{"formula": "hexagonal Lu5NiPb3", "sg": "P63/mcm", "xc": "DFT (r2SCAN)", "lattice constant a [Å]": 8.916, "unit-cell parameter c [Å]": 6.537}
{"formula": "polar orthorhombic (Pca21) HfO2 with La on 6.25% of the cation sites and Nb on 6.25% of the cation sites", "case": "(001) film at -2% biaxial strain, one quasi-random Hf28La2Nb2O64 cell", "xc": "DFT-LDA", "remark": "not checked against measurements", "a [Å]": 5.099, "b-axis length [Å]": 4.917, "c lattice parameter [Å]": 5.112}
{"formula": "InNbS2", "sg": "P-6m2", "xc": "RPBE", "lattice constant a [Å]": 3.377, "unit-cell parameter c [Å]": 9.023}
{"formula": "wurtzite-type ZnO containing Sn at 4.17% of cation sites and charge-balancing cation vacancies at 4.17% of cation sites", "case": "stress-free, one quasi-random Zn44Sn2O48 cell", "xc": "DFT (r2SCAN)", "remark": "not checked against measurements", "a [Å]": 3.266, "c lattice parameter [Å]": 5.139}
{"formula": "perovskite SrTiO3 with 5 Sr replaced by Ba in a supercell of 8 formula units", "case": "one quasi-random cell, stress-free, space group Cm, pseudocubic axes a ≤ b ≤ c", "xc": "r2SCAN+rVV10", "remark": "not checked against measurements", "lattice constant a [Å]": 3.963, "cell length b [Å]": 3.964, "unit cell parameter c [Å]": 3.964, "V per formula unit [Å^3]": 62.28, "average bond angle at the anions bridging octahedra [degrees]": 173.5, "maximum deviation of the cell angles from 90° [degrees]": 0.1}
{"formula": "CaTiO3 in its perovskite form", "case": "(111) film clamped to the lattice of SrRuO3, space group Pc, pseudocubic axes a ≤ b ≤ c", "xc": "DFT-LDA", "remark": "not checked against measurements", "lattice constant a [Å]": 3.798, "cell length b [Å]": 3.798, "unit cell parameter c [Å]": 3.821, "V per formula unit [Å^3]": 55.03, "average bond angle at the anions bridging octahedra [degrees]": 153.4, "maximum deviation of the cell angles from 90° [degrees]": 2.0}
{"formula": "w-AlN:Gd with Gd at 8.33% of cation sites", "case": "(0001) film at -3% biaxial strain, one quasi-random Al44Gd4N48 cell", "xc": "DFT (PBEsol)", "remark": "not checked against measurements", "a [Å]": 3.081, "c lattice parameter [Å]": 5.146}
{"formula": "zinc blende GaN with Sr on 25% of the cation sites and Sn on 25% of the cation sites", "case": "stress-free, one quasi-random Ga24Sr12Sn12N48 cell", "xc": "DFT-LDA", "remark": "not checked against measurements", "a [Å]": 4.815}
{"formula": "rock salt Ga0.75Sc0.25N with Gd on 16.7% of the cation sites", "case": "stress-free, one quasi-random Ga28Sc12Gd8N48 cell", "xc": "DFT-LDA", "remark": "not checked against measurements", "a [Å]": 4.439}
{"formula": "polar orthorhombic (Pca21) HfO2 with La on 6.25% of the cation sites and Nb on 6.25% of the cation sites", "case": "stress-free, one quasi-random Hf28La2Nb2O64 cell", "xc": "DFT (r2SCAN)", "remark": "not checked against measurements", "a [Å]": 5.276, "b-axis length [Å]": 5.070, "c lattice parameter [Å]": 5.097}
{"formula": "D022 Al3V", "case": "D022 structure", "measured": "a = 3.78, c = 8.33 Å (D0_22)", "xc": "DFT (r2SCAN)", "lattice constant a [Å]": 3.7447, "unit-cell parameter c [Å]": 8.2411}
{"formula": "polar orthorhombic (Pca21) Hf0.5Zr0.5O2 with Zn on 3.12% of the cation sites and compensating vacancies on 1.56% of the O sites", "case": "(111) film at 0% biaxial strain, one quasi-random Zr16Hf15ZnO63 cell", "xc": "DFT-LDA", "remark": "not checked against measurements", "a [Å]": 5.195, "b-axis length [Å]": 5.000, "c lattice parameter [Å]": 5.024}
{"formula": "polar orthorhombic (Pca21) HfO2 with Ce on 12.5% of the cation sites", "case": "(001) film at +2% biaxial strain, one quasi-random Hf28Ce4O64 cell", "xc": "DFT (PBEsol)", "remark": "not checked against measurements", "a [Å]": 5.371, "b-axis length [Å]": 5.173, "c lattice parameter [Å]": 5.038}
{"formula": "Ba2HfO4 (Ruddlesden-Popper)", "case": "(001) film at 0% biaxial strain, space group I4/mmm, the ideal Ruddlesden-Popper cell's axes a ≤ b", "xc": "DFT-LDA", "remark": "not checked against measurements", "lattice constant a [Å]": 4.115, "cell length b [Å]": 4.115, "unit cell parameter c [Å]": 13.222, "V per formula unit [Å^3]": 111.95, "average bond angle at the anions bridging octahedra [degrees]": 180.0}
{"formula": "(Be, Hf)-codoped w-GaN with Be on 12.5% and Hf on 12.5% of cation sites", "case": "stress-free, one quasi-random Ga36Be6Hf6N48 cell", "xc": "r2SCAN+rVV10", "remark": "not checked against measurements", "a [Å]": 3.196, "c lattice parameter [Å]": 5.102}
{"formula": "wz-AlN:B (8.33 at.% of cations) with B in unbroken [0001] columns", "case": "stress-free, Al44B4N48 cell", "xc": "DFT (PBEsol)", "remark": "not checked against measurements", "a [Å]": 3.071, "c lattice parameter [Å]": 4.905}
{"formula": "rocksalt Al0.75Sc0.25N co-doped with 4.17% Be on the cation sublattice and 4.17% O on the anion sublattice", "case": "stress-free, one quasi-random Al34Sc12Be2N46O2 cell", "xc": "DFT (PBEsol)", "remark": "not checked against measurements", "a [Å]": 4.168}
{"formula": "V2IrB2", "sg": "Pnnm", "case": "axes c < a < b", "xc": "DFT (r2SCAN)", "lattice constant a [Å]": 7.134, "b-axis length [Å]": 9.226, "unit-cell parameter c [Å]": 3.074}
{"formula": "polar orthorhombic (Pca21) ZrO2 with Al on 12.5% of the cation sites, Ge on 6.25% of the cation sites and compensating vacancies on 3.12% of the O sites", "case": "stress-free, one quasi-random Zr26Al4Ge2O62 cell", "xc": "DFT (r2SCAN)", "remark": "not checked against measurements; the polar phase is strongly distorted", "a [Å]": 5.306, "b-axis length [Å]": 5.022, "c lattice parameter [Å]": 5.067}
{"formula": "rs-AlN with 58.3 cation% Sc", "case": "stress-free, one quasi-random Sc28Al20N48 cell", "xc": "DFT-LDA", "a [Å]": 4.280}
{"formula": "w-AlN:Er with Er at 50% of cation sites", "case": "stress-free, one quasi-random Al24Er24N48 cell", "xc": "DFT-LDA", "remark": "not checked against measurements", "a [Å]": 3.461, "c lattice parameter [Å]": 5.052}
{"formula": "wurtzite AlN with Gd on 33.3% of the cation sites", "case": "(0001) film at +2% biaxial strain, one quasi-random Al32Gd16N48 cell", "xc": "r2SCAN+rVV10", "remark": "not checked against measurements", "a [Å]": 3.417, "c lattice parameter [Å]": 5.134}
{"formula": "polar orthorhombic (Pca21) HfO2", "case": "(011) film at 0% biaxial strain", "xc": "DFT (r2SCAN)", "remark": "not checked against measurements", "a [Å]": 5.247, "b-axis length [Å]": 5.030, "c lattice parameter [Å]": 5.059}
{"formula": "layered hexagonal (held flat) Al0.75Sc0.25N with Y on 16.7% of the cation sites", "case": "clamped to the wurtzite phase's (0001) plane at -2% biaxial strain, one quasi-random Al28Sc12Y8N48 cell", "xc": "DFT (r2SCAN)", "remark": "not checked against measurements", "a [Å]": 3.287, "c lattice parameter [Å]": 4.791}
{"formula": "(Mg, Zr)-codoped w-GaN with Mg on 8.33% and Zr on 8.33% of cation sites", "case": "(0001) film at -2% biaxial strain, one quasi-random Ga40Mg4Zr4N48 cell", "xc": "DFT (r2SCAN)", "remark": "not checked against measurements", "a [Å]": 3.174, "c lattice parameter [Å]": 5.271}
{"formula": "anatase-phase TiO2", "case": "(001) film at -0.5% biaxial strain, space group I41/amd, the ideal anatase cell's axes a ≤ b", "xc": "DFT-LDA", "remark": "not checked against measurements", "lattice constant a [Å]": 3.724, "cell length b [Å]": 3.724, "unit cell parameter c [Å]": 9.537, "V per formula unit [Å^3]": 33.06}
{"formula": "orthorhombic Pca2_1 HfO2 with La and Y on 6.25% and 6.25% of the cation sites and compensating V_O on 3.12% of the O sites", "case": "stress-free, one quasi-random Hf28La2Y2O62 cell", "xc": "r2SCAN+rVV10", "remark": "not checked against measurements", "a [Å]": 5.240, "b-axis length [Å]": 5.086, "c lattice parameter [Å]": 5.128}
{"formula": "zinc blende AlN doped with Ge on 18.8% of cation sites, charge-compensated by cation vacancies on 6.25% of cation sites", "case": "stress-free, one quasi-random Al36Ge9N48 cell", "xc": "DFT (r2SCAN)", "remark": "not checked against measurements", "a [Å]": 4.387}
{"formula": "(Zn, Si)-codoped w-Al0.67Sc0.33N with Zn on 2.08% and Si on 2.08% of cation sites", "case": "stress-free, one quasi-random Al30Sc16SiZnN48 cell", "xc": "hybrid DFT (HSE06)", "remark": "not checked against measurements", "a [Å]": 3.261, "c lattice parameter [Å]": 5.003}
{"formula": "hexagonal LuIr3B2", "sg": "P6/mmm", "xc": "RPBE", "remark": "the lattice has imaginary phonons at 295 K in one or more functionals", "lattice constant a [Å]": 5.4612, "unit-cell parameter c [Å]": 3.1571}
{"formula": "w-GaN:Nd with Nd at 8.33% of cation sites", "case": "stress-free, one quasi-random Ga44Nd4N48 cell", "xc": "hybrid DFT (HSE06)", "remark": "not checked against measurements", "a [Å]": 3.251, "c lattice parameter [Å]": 5.238}
{"formula": "wurtzite Al0.67Sc0.33N with O on 12.5% of the anion sites and compensating vacancies on 4.17% of the cation sites", "case": "stress-free, one quasi-random Al30Sc16N42O6 cell", "xc": "r2SCAN+rVV10", "remark": "not checked against measurements", "a [Å]": 3.271, "c lattice parameter [Å]": 4.958}